Computed values

Crystal & Space group & Case & expt. & Functional & Remark & Result \\
\hline
Cr2O & Pbcn & lattice parameters set to Cr2N values & - & r2SCAN meta-GGA & - & θ_D^el 567.8 K \\
Al3AuY3Zn2 & P-62m & - & - & LAK & doubtful: it includes the strain energy of another functional's geometry & heat of formation -0.60 eV atom⁻¹ \\
δ-titanium hydride & - & - & - & r2SCAN meta-GGA & - & density of electronic states g(E) within roughly 0.2 eV on either side of the Fermi level 0.556 states/eV per atom; ⟨v_F⟩ 1.972 10⁵ m/s \\
xenon & Fm-3m & at 4 gigapascals & Xe (solid) at ambient pressure: band gap 9.3 eV (at normal density) & PBEsol0 & - & theoretical energy gap 8.10 eV \\